{"formula": "Ti6CoAg", "sg": "I4/mmm", "xc": "r2SCAN+rVV10", "formation energy [eV/atom]": 0.0}